r²SCAN gives Pd2AuGa8 (C2/m) a shortest Ga–Ga distance of 2.44 Å, a NN Au–Ga separation of 2.60 Å and a NN Pd–Ga separation of 2.64 Å.
r²SCAN+rVV10 predicts that KMo3Te3 (P63/m) has an average volume of potassium atoms by Bader partitioning of 21.2 Å3, an average volume of molybdenum atoms by Bader partitioning of 15.3 Å3 and an average volume of tellurium atoms by Bader partitioning of 39.1 Å3.
r²SCAN predicts that Tb₁₁Pd₄In₉ (Cmmm, #65) has a per-atom electron population of the occupied Tb(5d) states of 2.1, a DOS-weighted average of E − EF over occupied Tb 5d states of -2.15 eV, a per-atom electron population of the occupied Pd(4d) states of 9.2, a DOS-weighted average of E − EF over occupied Pd 4d states of -3.68 eV, a per-atom electron population of the occupied In(5s) states of 1.1 and a DOS-weighted average of E − EF over occupied In 5s states of -5.80 eV.
r²SCAN predicts that ScZrRhCu (F-43m) has an intraband plasma frequency of 4.52 eV, an rms electron group velocity at EF of 4.36 ×10⁵ m/s and a λ × ρ0 of 10.9 ×10⁻¹⁶ Ω m².